Ac5U2S12 (C2/m) was studied in r²SCAN+rVV10, where its states at the Fermi level equals 0.075 per eV per atom.

GaRhSe3 (gallium rhodium selenide) (Pnma, orthorhombic) was studied in r²SCAN+rVV10, where its hole mass (along b) equals 1.1 m_e, its hole mass (along a) equals 1.9 m_e and its hole mass (along c) equals 3.0 m_e.

Within r²SCAN+U+rVV10, Na2CeMnCl8 (sodium cerium manganese chloride) (P2/m, monoclinic) is found to have a magnetisation of 0.19 T.

K4OSe (P21/c) was studied in r²SCAN+rVV10, where its electron mass (along a) equals 0.33 m_e, its electron mass (normal to the ab plane) equals 0.38 m_e and its electron mass (along b) equals 0.43 m_e.

Within r2SCAN meta-GGA, LaCu7O12 (lanthanum copper oxide) (Im-3, cubic) is found to have a mean Bader charge (La) of 2.17 e, a mean Bader charge (Cu) of 1.40 e and a mean Bader charge (O) of -1.00 e.

Within r²SCAN+U shifted to the HSE06 gap, Cs2KMn3F12 (cesium potassium manganese fluoride) (C2/c, monoclinic) is found to have a refractive index at long wavelengths of 1.54, an electronic permittivity of 2.37, a refractive index at 589 nm of 1.57, a birefringence at long wavelengths of 0.037, a birefringence at 589 nm of 0.031 and a Abbe number of 27.

La8PdAs3Te4 (R-3m, rhombohedral) was studied in r²SCAN+rVV10, where its hydrostatic bulk modulus equals 62.9 GPa.

the Zr-Fe-Cu compound Zr2FeCu (P4/mmm, tetragonal) was studied in r2SCAN meta-GGA, where its interband ε2 (3 eV) equals 14 and its interband ε2 (5 eV) equals 9.5.

K2TlInBr4 (potassium thallium indium bromide) (P2/m, monoclinic) was studied in r²SCAN+rVV10, where its electron mass (along b) equals 0.38 m_e, its electron mass (along a) equals 0.38 m_e and its electron mass (normal to the ab plane) equals 0.67 m_e.

TlCaO2Br (P2_1/m, monoclinic) was studied in r2SCAN meta-GGA, where its mean Bader basin volume (Tl) equals 20.4 Å³, its mean Bader basin volume (Ca) equals 13.2 Å³, its mean Bader basin volume (Br) equals 41.7 Å³ and its mean Bader basin volume (O) equals 16.4 Å³.

Cu2Au5Zn5 (C2/m) was studied in r2SCAN meta-GGA, where its unscreened plasma energy of free electrons equals 7.64 eV, its least unscreened plasma energy over polarisations equals 7.30 eV, its plasmonic quality −ε1/ε2 at 633 nm equals 1.7, its sunlight absorbed by an opaque piece equals 21 %, its daylight through a 10 nm film equals 36 % and its width of hyperbolic range equals 0.00 eV.

Within r2SCAN meta-GGA, the Y-Mg-Zn-Al compound YMgZnAl (F-43m, cubic) is found to have a volume of 20.4 Å³/atom.